Calculated properties

We ran DD-RSH-CAM on the sodium silver indium sulfide NaAgIn<sub>2</sub>S<sub>4</sub> in I-4, No. 82 (at the lattice parameters of NaAgGa<sub>2</sub>S<sub>4</sub>) and found that its computed smallest direct gap is 3.052 eV. We ran PET-OMat-S (machine-learned potential) on the potassium gold sulfide KAuS<sub>2</sub> in P4/mbm, No. 127 and found that its C44 is 4.42 GPa, its Poisson's ratio (Hill) is 0.328, its longitudinal acoustic velocity (polycrystalline average) is 2.870 km/s, its polycrystalline transverse sound velocity is 1.452 km/s and its elastic Debye temperature θ<sub>D</sub> is 163.6 K. When SrCu2F6 in P-31m is calculated with LDA, the maximum local spin moment is 0.723 Bohr magnetons. When CdAs<sub>2</sub> (cadmium diarsenide) in I4<sub>1</sub>22, No. 98 is calculated with LDA, the cell volume per atom is 23.6 Å3/atom. When the Ag-Cu-Al compound AgCuAl<sub>2</sub> in I4/mmm, No. 139 (at the lattice parameters of AgCuZn<sub>2</sub>) is calculated with r2SCAN, the basal-plane ρ<sub>e</sub>-ph at 300 K is 9.031 μΩ cm, the phonon-limited electrical resistivity ρ<sub>c</sub> at 300 K is 8.243 μΩ cm, the dimensionless electron–phonon coupling λ<sub>el</sub>-ph is 0.436 and the mean free path l<sub>e</sub> of conduction electrons at 300 K is 10.81 nm. When the sodium zinc arsenide Na<sub>4</sub>ZnAs<sub>2</sub> in R-3m, No. 166 ((0001) biaxial strain, ε<sub>∥</sub> = -2.4%, ε<sub>⊥</sub> = 0) is calculated with AK13, the computed E<sub>g</sub> is 2.58 eV. We ran SevenNet-0 (machine-learned potential) on the silver copper fluoride AgCuF<sub>6</sub> in R-3, No. 148 (+2.4% biaxial strain parallel to (11-20)) and found that its elastic strain energy is 2.695 meV per atom and its mean in-plane stress (negative in compression) is 1.257 GPa. We ran PET-OMAD-S (machine-learned potential) on Mg6IrRh2Cu3 in C2/m (at 3 GPa) (remark: without LO-TO splitting) and found that its highest optical phonon frequency at Γ is 356 cm-1. When the rubidium thallium barium chloride RbTlBa<sub>2</sub>Cl<sub>6</sub> in R3, No. 146 is calculated with WC, the computed smallest direct gap is 4.703 eV. We ran HSE06 on the manganese copper phosphide MnCuP<sub>4</sub> in P2/m, No. 10 and found that its wavenumber of the lowest-lying optical phonon at the Brillouin zone centre (negative if imaginary) is 172.4 cm-1. When the V-Mo-Mn-Cr compound V<sub>6</sub>Mo<sub>3</sub>Mn<sub>2</sub>Cr in Cmmm, No. 65 is calculated with AM05, the electronic density of states near the Fermi level (within about 0.4 eV) is 0.703 states/eV per atom. When Ruddlesden-Popper MnO<sub>4</sub>Sr<sub>2</sub> ((100) biaxial strain, ε<sub>∥</sub> = +2.4%, ε<sub>⊥</sub> = 0) is calculated with PBEsol+DMFT (remark: not the ground state), the largest long-lived d-shell local moment in the paramagnetic state is 2.970 Bohr magnetons and the highest instantaneous on-site magnetic moment of the d electrons is 3.174 Bohr magnetons. We ran MVS on Rb<sub>2</sub>CN<sub>2</sub> (rubidium carbodiimide) in C2/m, No. 12 and found that its computed E<sub>g</sub> is 3.94 eV. We ran PET-MAD-S 1.6 (machine-learned potential) on the indium gallium arsenide In<sub>2</sub>GaAs<sub>3</sub> in Cmc2<sub>1</sub>, No. 36 and found that its cell volume per atom is 26.5 Å3/atom. When ZrPtGa in P63/mmc (+1.5% uniaxial strain along [11-20]) is calculated with PBEsol (remark: doubtful), the elastic strain energy is 2.773 meV per atom. When the potassium magnesium antimonide KMg<sub>4</sub>Sb<sub>3</sub> in R-3m, No. 166 is calculated with HSE06 (remark: without LO-TO splitting), the highest optical phonon frequency at Γ is 309 cm-1. We ran BEEF-vdW on AsF<sub>3</sub> (arsenic(III) fluoride) in Ama2, No. 40 and found that its cell volume per atom is 18.6 Å3/atom. We ran PBEsol on AsB<sub>2</sub>K<sub>6</sub>PSb<sub>2</sub> in P1, No. 1 and found that its hole conductivity effective mass (directional harmonic mean) is 0.937 m_0, its isotropic shear modulus μ (Hill approximation) is 6.90 GPa, its Hill-averaged Young's modulus is 18.14 GPa, its highest phonon frequency at q = 0 for the cell used in the calculation is 1020 cm-1, its mixing enthalpy with respect to P1 K<sub>6</sub>B<sub>2</sub>AsP<sub>3</sub> and P1 K<sub>6</sub>B<sub>2</sub>Sb<sub>3</sub>As is -1.795 meV per atom and its Poisson's ratio (Hill) is 0.316. We ran PET-OMAD-S (machine-learned potential) on ScAl2N3 in I-4m2 (at 10 GPa) (remark: without LO-TO splitting) and found that its highest optical phonon frequency at Γ is 777 cm-1. We ran HSE06 on cubic zinc peroxide ((001) biaxial strain, ε<sub>∥</sub> = -4.5%, ε<sub>⊥</sub> = 0) and found that its computed smallest direct gap is 4.725 eV. We ran HSE06 on the Cu-Mg-Zn compound CuMg<sub>3</sub>Zn<sub>2</sub> in Amm2, No. 38 and found that its cell volume per atom is 18.2 Å3/atom. We ran PET-OMAD-S (machine-learned potential) on the Au-Ag-Sn compound AuAgSn in F-43m, No. 216 and found that its isotropic shear modulus μ (Hill approximation) is 6.32 GPa, its Hill-averaged Young's modulus is 18.51 GPa, its C11 is 90.23 GPa, its C12 is 83.36 GPa, its C44 is 9.49 GPa and its Poisson's ratio (Hill) is 0.464. When ZrV2C2 in R-3m is calculated with SevenNet-0 (machine-learned potential), the C44 is 101.3 GPa, the Poisson's ratio (Hill) is 0.294, the longitudinal acoustic velocity (polycrystalline average) is 7.196 km/s, the polycrystalline transverse sound velocity is 3.885 km/s and the elastic Debye temperature θ<sub>D</sub> is 561.5 K. We ran PBEsol on the Nb-Ru compound Nb<sub>5</sub>Ru in P4/mmm, No. 123 (uniaxial strain ∥ [100]: +0.8%) and found that its electronic density of states near the Fermi level (within about 0.2 eV) is 0.777 states/eV per atom, its elastic strain energy is 0.656 meV per atom and its axial stress under uniaxial loading (tensile positive) is 1.500 GPa. When ZrNiCu4 in F-43m (on the lattice of ZrAuCu4) is calculated with r2SCAN (remark: doubtful: two programs disagree under PBEsol), the orientationally averaged unscreened plasma frequency is 2.369 eV and the ρ<sub>0λ</sub> averaged over transport directions is 33.60 10⁻¹⁶ Ω m². We ran HSE06 on CdGeLi<sub>2</sub>S<sub>3</sub>Se in Cm, No. 8 and found that its mass density is 3.531 g/cm3, its nearest-neighbor distance averaged over all atoms is 2.330 Å, its cell parameter a is 7.965 Å, its cell parameter along the b axis is 7.885 Å, its lattice parameter c is 6.843 Å and its β (conventional cell) is 125.0 degrees. When F<sub>2</sub>Ra<sub>2</sub>Te in I4/mmm, No. 139 is calculated with SOGGA, the cell volume per atom is 27.7 Å3/atom. When the cesium gold zinc telluride CsAuZnTe<sub>2</sub> in Cmme, No. 67 is calculated with sX-LDA, the computed E<sub>g</sub> is 2.10 eV. We ran PBEsol on ordered Sn<sub>0.25</sub>Si<sub>0.75</sub> in Pmmn, No. 59 (-1.5% biaxial strain parallel to (010)) (remark: without LO-TO splitting) and found that its highest optical phonon frequency at Γ is 496 cm-1. When MgAl2SeS2Te in P1 is calculated with SOGGA11-X, the computed smallest direct gap is 5.079 eV. We ran r2SCAN+SOC on the lanthanum ruthenium gallium carbide LaRu<sub>2</sub>Ga<sub>2</sub>C in P4/mmm, No. 123 and found that its E<sub>form</sub> is -0.50 eV per atom. We ran PBEsol on CdCuOS in P4/nmm, No. 129 ((100) biaxial strain, ε<sub>∥</sub> = +1.5%, ε<sub>⊥</sub> = 0) and found that its computed E<sub>g</sub> is 0.00 eV.